{"compound": "SrPd₂As₂", "space_group": "#139", "method": "DFT-LDA", "remark": "doubtful: it includes the strain energy of another functional's geometry", "formation energy [eV per atom]": -0.79}
{"compound": "SnHfSiGeO₇", "space_group": "#1", "system": "-3.6% uniaxial strain parallel to [001]", "method": "r2SCAN meta-GGA", "remark": "without LO-TO splitting", "highest zone-center phonon frequency [cm⁻¹]": 949}
{"compound": "KAs₄O₆Br", "space_group": "#191", "system": "keeping the KAs₄O₆Cl lattice", "method": "DD-RSH-CAM", "computed smallest direct gap [eV]": 5.739}
{"compound": "In2GaAsP2", "space_group": "Imm2", "method": "DFT-LDA", "volume [Å³ per atom]": 23.8}
{"compound": "indium thiobromide", "space_group": "#31", "method": "optB88-vdW", "volume [Å³ per atom]": 29.7}
{"compound": "TaNb₅", "space_group": "#65", "method": "PET-OMat-S (machine-learned potential)", "lowest optical phonon at the zone centre (negative if imaginary) [cm⁻¹]": 108.0}
{"compound": "Ba₂PdAuP₂", "space_group": "#187", "method": "DFT (PBEsol)", "computed band gap [eV]": 0.00}
{"compound": "NiGeSb", "space_group": "R-3m", "method": "PET-OMat-S (machine-learned potential)", "remark": "without LO-TO splitting", "highest zone-center phonon frequency [cm⁻¹]": 233}
{"compound": "Sr₄MnPdO₆", "space_group": "#12", "method": "GAM", "remark": "doubtful: the cell and its end members may not have kept one structure", "energy of mixing from Sr2MnO3 and Sr2PdO3 in the Immm structure [meV/atom]": -24.34}
{"compound": "SrBi2HfO6", "space_group": "R3", "system": "at 9 GPa", "method": "DFT (PBEsol)", "lowest optical phonon at the zone centre (negative if imaginary) [cm⁻¹]": 100.4}
{"compound": "LaCoH6", "space_group": "R-3m", "system": "-0.5% biaxial strain in the (0001) plane", "method": "r2SCAN meta-GGA", "strain normal to the (0001) plane [%]": 0.310}
{"compound": "In₈P₇As", "space_group": "#216", "method": "r2SCAN+D4", "hole mass (harmonic mean over directions) [m_e]": 0.154}
{"compound": "Zr₂SSeTe₂", "space_group": "#156", "system": "-0.8% uniaxial strain parallel to [11-20]", "method": "HSE12s+SOC", "computed band gap [eV]": 0.00}
{"compound": "NaSe₃", "space_group": "#44", "method": "HSE06 hybrid DFT", "computed band gap [eV]": 0.00}
{"compound": "Pb₃ZnSe₄", "space_group": "#121", "method": "HISS", "computed smallest direct gap [eV]": 1.223, "hole mass (harmonic mean over directions) [m_e]": 0.475}
{"compound": "ZrInSi₂", "space_group": "#123", "method": "HSE06 hybrid DFT", "computed band gap [eV]": 0.00}
{"compound": "Sr₂SH₂", "space_group": "#139", "method": "N12", "remark": "doubtful", "hole mass (harmonic mean over directions) [m_e]": 1.269}
{"compound": "Mn₂Fe", "space_group": "#15", "method": "r2SCAN meta-GGA", "lowest optical phonon at the zone centre (negative if imaginary) [cm⁻¹]": 126.1}
{"compound": "MnCuF₆", "space_group": "#148", "method": "DFT (PBEsol)", "remark": "not the ground state", "bulk modulus [GPa]": 34}
{"compound": "zinc hexafluorostannate", "space_group": "#225", "method": "DFT-LDA", "remark": "without LO-TO splitting", "highest zone-center phonon frequency [cm⁻¹]": 671}
{"compound": "YScAl₂N₄", "space_group": "#10", "system": "under biaxial strain of +2.4% in the (001) plane", "method": "PET-MAD-S 1.6 (machine-learned potential)", "energy relative to the unstrained cell [meV/atom]": 18.91, "mean in-plane stress, positive in tension [GPa]": 11.39}
{"compound": "Ga₅P₃Sb₂", "space_group": "#160", "system": "under biaxial strain of +3% in the (11-20) plane", "method": "HSE06 hybrid DFT", "computed band gap [eV]": 0.00}
{"compound": "NaMg₂AlS₄", "space_group": "#121", "system": "under biaxial strain of +2.4% in the (100) plane", "method": "r2SCAN meta-GGA", "energy relative to the unstrained cell [meV/atom]": 5.016, "mean in-plane stress, positive in tension [GPa]": 1.439}
{"compound": "ZrAuCl₆", "space_group": "#2", "system": "under biaxial strain of -2% in the (010) plane", "method": "optB88-vdW", "volume [Å³ per atom]": 24.7}